We ran LAK ΔSCF on r2SCAN geometries on a Zn atom (with a share of the trapped electrons; neighbours O at 1.91, 1.94 and 2.07 Å; nearest metal In at 2.66 Å; 1.99 Å from the defect) at an O vacancy holding one H (charge -1; as H on metal; the missing O was bonded to 1 In and 3 Zn; nearest metals In at 1.6 Å, In at 1.8 Å, Zn at 2.0 Å, Zn at 3.6 Å and In at 3.9 Å) in amorphous InGaZnO₄ quenched at 270 K/ps (remark: not checked against measurements; a learned potential made the glass; metals trap two of the electrons, and in HSE06 such forms are almost never as stable as charge +1; includes a lasting rearrangement of the glass; without the cell's charged background, about 0.2 eV higher per unit of positive charge) and found that its ΔE_B(Zn 2p) with respect to the pristine-film Zn average is 0.51 eV.